YTiNi4Ga2 (P-6m2), on the lattice of YScNi4Ga2 by DFT-PBEsol → resistivity from phonons at 300 K (in the basal plane) 27.94 μΩ cm, resistivity from phonons at 300 K (along c) 83.68 μΩ cm, electron-phonon coupling constant λ 0.471, electrons' mean free path at 300 K 3.687 nm
NbW5V2 (I4/mmm, tetragonal) by DFT-r2SCAN → resistivity from phonons at 300 K (in the basal plane) 4.595 μΩ cm, resistivity from phonons at 300 K (along c) 4.633 μΩ cm, electron-phonon coupling constant λ 0.213, electrons' mean free path at 300 K 18.92 nm
Zr2PdAg3In2 (P-4m2, tetragonal) by DFT-r2SCAN → resistivity from phonons at 300 K (in the basal plane) 26.25 μΩ cm, resistivity from phonons at 300 K (along c) 25.22 μΩ cm, electron-phonon coupling constant λ 0.282, electrons' mean free path at 300 K 8.776 nm
TiZrCGe (P-6m2, hexagonal) by DFT-r2SCAN → resistivity from phonons at 300 K (in the basal plane) 25.54 μΩ cm, resistivity from phonons at 300 K (along c) 60.33 μΩ cm, electron-phonon coupling constant λ 0.412, electrons' mean free path at 300 K 5.728 nm
SrAu2MgSn (I-4m2, tetragonal) by DFT-r2SCAN → resistivity from phonons at 300 K (in the basal plane) 25.15 μΩ cm, resistivity from phonons at 300 K (along c) 26.58 μΩ cm, electron-phonon coupling constant λ 0.495, electrons' mean free path at 300 K 6.063 nm
BaZnAl3 (I-4m2, tetragonal) by DFT-r2SCAN → resistivity from phonons at 300 K (in the basal plane) 21.24 μΩ cm, resistivity from phonons at 300 K (along c) 34.23 μΩ cm, electron-phonon coupling constant λ 0.442, electrons' mean free path at 300 K 7.843 nm
HfZr5C3N3 (P3m1), on the lattice of HfNb5C3N3 by DFT-PBEsol → resistivity from phonons at 300 K (in the basal plane) 21.62 μΩ cm, resistivity from phonons at 300 K (along c) 15.87 μΩ cm, electron-phonon coupling constant λ 0.320, electrons' mean free path at 300 K 10.52 nm
LaCoAl6 (P4/mmm, tetragonal) by DFT-r2SCAN → resistivity from phonons at 300 K (in the basal plane) 17.45 μΩ cm, resistivity from phonons at 300 K (along c) 31.22 μΩ cm, electron-phonon coupling constant λ 0.335, electrons' mean free path at 300 K 8.755 nm
TaNbZnNi (P4mm) by DFT-r2SCAN → resistivity from phonons at 300 K (in the basal plane) 35.23 μΩ cm, resistivity from phonons at 300 K (along c) 33.15 μΩ cm, electron-phonon coupling constant λ 0.940, electrons' mean free path at 300 K 3.747 nm
PtPd3 (P-6m2) by DFT-r2SCAN → resistivity from phonons at 300 K (in the basal plane) 15.53 μΩ cm, resistivity from phonons at 300 K (along c) 33.96 μΩ cm, electron-phonon coupling constant λ 0.564, electrons' mean free path at 300 K 4.028 nm
AlAu (P-6m2, hexagonal), m/n superlattice, m = 3, n = 3 by DFT-r2SCAN → resistivity from phonons at 300 K (in the basal plane) 9.863 μΩ cm, resistivity from phonons at 300 K (along c) 11.96 μΩ cm, electron-phonon coupling constant λ 0.518, electrons' mean free path at 300 K 10.74 nm [lab value: AlAu (monoclinic B31, P21/m): resistivity = 12.4 μΩ cm]
TiPd2In (P4/mmm) by DFT-PBEsol → resistivity from phonons at 300 K (in the basal plane) 39.84 μΩ cm, resistivity from phonons at 300 K (along c) 52.58 μΩ cm, electron-phonon coupling constant λ 0.554, electrons' mean free path at 300 K 5.648 nm
Ti4C2GeAl (P-6m2, hexagonal) by DFT-r2SCAN → resistivity from phonons at 300 K (in the basal plane) 15.24 μΩ cm, resistivity from phonons at 300 K (along c) 28.88 μΩ cm, electron-phonon coupling constant λ 0.245, electrons' mean free path at 300 K 10.05 nm
Sr5Mg (P4/mmm) by DFT-PBEsol (remark: doubtful) → resistivity from phonons at 300 K (in the basal plane) 45.97 μΩ cm, resistivity from phonons at 300 K (along c) 77.14 μΩ cm, electron-phonon coupling constant λ 0.339, electrons' mean free path at 300 K 7.625 nm
La3MgN (P4/mmm, tetragonal), in the unit cell of La3ZnN by DFT-r2SCAN → resistivity from phonons at 300 K (in the basal plane) 45.74 μΩ cm, resistivity from phonons at 300 K (along c) 74.30 μΩ cm, electron-phonon coupling constant λ 0.900, electrons' mean free path at 300 K 2.959 nm
NbTiC2 (P4/mmm), on the lattice of ZrTiC2 by DFT-r2SCAN → resistivity from phonons at 300 K (in the basal plane) 34.31 μΩ cm, resistivity from phonons at 300 K (along c) 28.76 μΩ cm, electron-phonon coupling constant λ 0.800, electrons' mean free path at 300 K 3.360 nm
CuZrGe (I4/mmm, tetragonal), in the unit cell of CuTiGe by DFT-r2SCAN → resistivity from phonons at 300 K (in the basal plane) 9.112 μΩ cm, resistivity from phonons at 300 K (along c) 10.30 μΩ cm, electron-phonon coupling constant λ 0.157, electrons' mean free path at 300 K 18.39 nm
Ca3YAl8 (P3m1, trigonal) by DFT-r2SCAN → resistivity from phonons at 300 K (in the basal plane) 23.75 μΩ cm, resistivity from phonons at 300 K (along c) 21.75 μΩ cm, electron-phonon coupling constant λ 0.356, electrons' mean free path at 300 K 7.940 nm
NiCoGe2Si2 (R3m, rhombohedral) by DFT-r2SCAN → resistivity from phonons at 300 K (in the basal plane) 9.094 μΩ cm, resistivity from phonons at 300 K (along c) 9.687 μΩ cm, electron-phonon coupling constant λ 0.248, electrons' mean free path at 300 K 18.14 nm
MgZrCu (P4/nmm, tetragonal), in the unit cell of MgZrAg by DFT-r2SCAN → resistivity from phonons at 300 K (in the basal plane) 16.79 μΩ cm, resistivity from phonons at 300 K (along c) 24.10 μΩ cm, electron-phonon coupling constant λ 0.292, electrons' mean free path at 300 K 9.976 nm
YAl2 (P63/mmc) by DFT-r2SCAN → resistivity from phonons at 300 K (in the basal plane) 27.54 μΩ cm, resistivity from phonons at 300 K (along c) 23.16 μΩ cm, electron-phonon coupling constant λ 0.364, electrons' mean free path at 300 K 6.810 nm
Pd5Mg (P-62m), on the lattice of Pd5Zn by DFT-r2SCAN → resistivity from phonons at 300 K (in the basal plane) 17.23 μΩ cm, resistivity from phonons at 300 K (along c) 23.04 μΩ cm, electron-phonon coupling constant λ 0.230, electrons' mean free path at 300 K 8.703 nm
Cu2Sn (P4/nmm, tetragonal) by DFT-PBEsol → resistivity from phonons at 300 K (in the basal plane) 5.669 μΩ cm, resistivity from phonons at 300 K (along c) 6.899 μΩ cm, electron-phonon coupling constant λ 0.334, electrons' mean free path at 300 K 14.43 nm
HfZnGa2 (P4/mmm, tetragonal) by DFT-r2SCAN → resistivity from phonons at 300 K (in the basal plane) 8.719 μΩ cm, resistivity from phonons at 300 K (along c) 7.836 μΩ cm, electron-phonon coupling constant λ 0.282, electrons' mean free path at 300 K 16.48 nm
MgIn2 (R32) by DFT-r2SCAN → resistivity from phonons at 300 K (in the basal plane) 12.77 μΩ cm, resistivity from phonons at 300 K (along c) 12.24 μΩ cm, electron-phonon coupling constant λ 0.931, electrons' mean free path at 300 K 7.199 nm
NiCo2SiGe (P-6m2), at 3 GPa by DFT-r2SCAN → resistivity from phonons at 300 K (in the basal plane) 14.19 μΩ cm, resistivity from phonons at 300 K (along c) 25.38 μΩ cm, electron-phonon coupling constant λ 0.252, electrons' mean free path at 300 K 6.955 nm
Hf2ZnIn (P4/mmm) by DFT-r2SCAN → resistivity from phonons at 300 K (in the basal plane) 32.20 μΩ cm, resistivity from phonons at 300 K (along c) 103.6 μΩ cm, electron-phonon coupling constant λ 0.671, electrons' mean free path at 300 K 3.869 nm
Nb3Si2 (P4/mbm, tetragonal) by DFT-PBEsol → resistivity from phonons at 300 K (in the basal plane) 37.14 μΩ cm, resistivity from phonons at 300 K (along c) 86.23 μΩ cm, electron-phonon coupling constant λ 0.686, electrons' mean free path at 300 K 2.974 nm
AuInSn (P63mc, hexagonal) by DFT-r2SCAN → resistivity from phonons at 300 K (in the basal plane) 21.31 μΩ cm, resistivity from phonons at 300 K (along c) 29.44 μΩ cm, electron-phonon coupling constant λ 0.986, electrons' mean free path at 300 K 4.688 nm
V2ZnN (P63/mmc, hexagonal) by DFT-r2SCAN → resistivity from phonons at 300 K (in the basal plane) 36.15 μΩ cm, resistivity from phonons at 300 K (along c) 40.97 μΩ cm, electron-phonon coupling constant λ 0.551, electrons' mean free path at 300 K 3.502 nm
BaSn2 (P63/mmc) by DFT-r2SCAN (remark: doubtful) → resistivity from phonons at 300 K (in the basal plane) 82.73 μΩ cm, resistivity from phonons at 300 K (along c) 103.2 μΩ cm, electron-phonon coupling constant λ 0.243, electrons' mean free path at 300 K 10.47 nm
W, [111] axis strained by +1%, remaining dimensions unchanged by DFT-r2SCAN → resistivity from phonons at 300 K (in the basal plane) 5.215 μΩ cm, resistivity from phonons at 300 K (along c) 5.291 μΩ cm, electron-phonon coupling constant λ 0.258, electrons' mean free path at 300 K 18.98 nm [lab value: unstrained W (Im-3m): resistivity = 5.51 μΩ cm (293 K, wire), resistivity = 5.65 μΩ cm (bulk), electron–phonon coupling constant = 0.28 (empirical, from tunnelling, Tc and specific heat)]